Computed values

Compound; Space group; Functional; Result
CrLi₃Mn₃O₈; C2/m; r2SCAN+U; separation of the two highest valence bands in the VBM spin channel 0.05 eV
Sr3CoMn2O9; C2/m; r2SCAN+U; "m(Co) 2.92 μ_B; m(Mn) 2.62 μ_B"
HO₅STl; P1; r2SCAN shifted to the HSE06 gap; "long-wavelength index of refraction 1.79; optical dielectric constant 3.20; index of refraction at 589 nm 1.83; Δn (long-wavelength limit) 0.045; optical birefringence at 589 nm 0.049; Vd 25"
C₆H₆Cl₂KNO₃S; P2₁/c; r2SCAN + spin-orbit coupling; "energy separation of the spin-split valence bands 0.00 meV; spin-splitting coefficient αVB 0.00 eV Å; conduction-band spin splitting Δc 0.00 meV; conduction band spin splitting parameter αc 0.00 eV Å"